{"compound": "La3Pd2PtSn3", "space_group": "P-62m", "method": "DFT (r2SCAN)", "states at the Fermi level per eV per atom of its element (La 5d)": 0.32, "states at the Fermi level per eV per atom of its element (La 4f)": 0.026, "states at the Fermi level per eV per atom of its element (Pd 4d)": 0.078, "states at the Fermi level per eV per atom of its element (Pt 5d)": 0.11, "states at the Fermi level per eV per atom of its element (Sn 5s)": 0.023, "states at the Fermi level per eV per atom of its element (Sn 5p)": 0.13}
{"compound": "Pt2Sn4Sr3", "space_group": "C2/m", "method": "DFT (r2SCAN)", "mean Bader charge (Sr) [e]": 1.39, "mean Bader charge (Pt) [e]": -1.44, "mean Bader charge (Sn) [e]": -0.32}
{"compound": "CaPt", "space_group": "P63/mmc", "method": "DFT (r2SCAN)", "elastic constant (C11) [GPa]": 97.7, "elastic constant (C12) [GPa]": 44.5, "elastic constant (C13) [GPa]": 55.0, "elastic constant (C33) [GPa]": 172, "elastic constant (C44) [GPa]": 29.9}
{"compound": "AgAuBi", "space_group": "F-43m", "method": "DFT (r2SCAN)", "unscreened plasma energy of free electrons [eV]": 5.84, "lowest plasmon [eV]": 1.65, "width of clear window above plasmon [eV]": 0.00, "sunlight absorbed by an opaque piece [%]": 40, "daylight through a 10 nm film [%]": 20, "mean interband ε2 from 800 to 2500 nm": 19}
{"compound": "FrCuZrS3", "space_group": "Cmcm", "method": "DFT (r2SCAN)", "electron density of states mass [m_e]": 2.2, "effective density of conduction states at 300 K [per cm³]": 8.2e+19, "distance to the next conduction band [eV]": 0.00, "hole mass [m_e]": 0.71, "hole density of states mass [m_e]": 1.4, "effective density of valence states at 300 K [per cm³]": 4.2e+19}
{"compound": "CoO4Pt", "space_group": "Fdd2", "method": "r2SCAN+U", "log moment slope with log volume": 2.76, "hydrostatic bulk modulus [GPa]": 192}
{"compound": "Co5LaP3", "space_group": "Cmcm", "method": "DFT (r2SCAN)", "mean Bader basin volume (La) [Å³]": 19.5, "mean Bader basin volume (Co) [Å³]": 10.8, "mean Bader basin volume (P) [Å³]": 14.7}
{"compound": "Chevrel-phase LuMo6Se8", "method": "DFT (r2SCAN)", "remark": "metallic, and in good metals electrons carry most of the heat", "bulk over shear modulus": 2.18, "longitudinal sound speed [km/s]": 4.19, "transverse sound speed [km/s]": 2.23, "mean sound speed [km/s]": 2.49, "Debye temperature [K]": 272, "minimum lattice thermal conductivity [W/(m K)]": 0.65}